1. orthorhombic ordered In0.5Al0.5P0.5Sb0.5 [Pmm2], +2.4% [001] uniaxial strain: HSE06@PBE calculated minimum direct band gap 0.773 eV
2. hexagonal AsBeLi [P63/mmc], lattice parameters set to LiBeSb values: HSE06@PBE calculated minimum direct band gap 2.487 eV
3. AgBr (silver bromide), sheet: HSE06 calculated minimum direct band gap 3.088 eV
4. rhombohedral CaCN2 (calcium cyanamide) [R-3m], +2.4% [11-20] uniaxial strain: HSE06@PBE calculated minimum direct band gap 5.394 eV
5. orthorhombic OP2Si2 [Cmc21], -1% isotropic strain within the (001) plane: PBE calculated minimum direct band gap 1.623 eV
6. monoclinic ordered Ge0.5Si2.5N4 [Pm], -1% isotropic strain within the (001) plane: HSE06@PBE calculated minimum direct band gap 5.854 eV
7. SnSi4C5 [Imm2], -1.5% biaxial strain in the (001) plane: GFN1-xTB (tight binding) calculated minimum direct band gap 1.907 eV
8. cubic GeTe [Fm-3m]: PBEsol calculated minimum direct band gap 0.189 eV
9. orthorhombic As5Ga3In3P [Pmm2], +1.5% [001] uniaxial strain, lateral dimensions fixed: PBEsol0 calculated minimum direct band gap 1.387 eV
10. In3Ga2P5 [I-4m2], +2.4% uniaxial strain along [100]: LDA calculated minimum direct band gap 0.823 eV
11. cubic KNbO3 (potassium niobate) [Pm-3m], -2.25% isotropic strain within the (110) plane: HSE06@PBE calculated minimum direct band gap 3.904 eV
12. In3AlP2As2 [Pmm2]: GW (G0W0@PBE) calculated minimum direct band gap 1.118 eV
13. monoclinic BiSb3Se4Te2 [Pm]: GW (G0W0@PBE) calculated minimum direct band gap 0.421 eV
14. Ga5AlP6 [Cm], -2% biaxial strain in the (001) plane: PBE0@PBE calculated minimum direct band gap 3.245 eV
15. tetragonal BiNbO6Sr2 [I4/m], lattice parameters set to Ba2BiNbO6 values: HSE06@PBE calculated minimum direct band gap 3.595 eV
16. Sn2Ge2SSe3 [Pm], +2.4% uniaxial strain along [100]: mBJ calculated minimum direct band gap 1.285 eV